Computed values

| Compound | Symmetry | Case | Functional | Nearest-neighbor distance averaged over all atoms [Å] | Vertical distance between the film's topmost and bottommost nuclei [Å] | Smallest interatomic separation [Å] |
|---|---|---|---|---|---|---|
| MoWGeSi₃ (010) | Amm2, no. 38 | 6.9 Å film | PBE | 2.553 | 5.125 | 2.484 |
| Ta₂TiSi₆ (001) | C222, no. 21 | 13.1 Å film | PBEsol | 2.563 | 11.02 | 2.537 |
| AlRu₂Mo (110) | Fm3̄m, no. 225 | 4.3 Å film | PBEsol | 2.473 | 2.511 | 2.414 |
| Ni2InSb | Pmn21 | (010) surface, 18.3 Å film | PBEsol | 2.538 | 17.51 | 2.442 |
| AlZr₃ (111) | Pm3̄m, no. 221 | 7.6 Å film | PBE | 3.021 | 5.015 | 2.994 |
| AuPtBa₂As₂ (112̄0) | P6̄m2, no. 187 | 6.6 Å film | PBEsol | 2.731 | 4.815 | 2.421 |
| MoWTa (100) | Fmm2, no. 42 | 7.9 Å film | PBEsol | 2.606 | 6.344 | 2.534 |
| HfSiC₂ (112̄0) | R3m, no. 160 | 8.2 Å film | r2SCAN | 1.927 | 6.917 | 1.805 |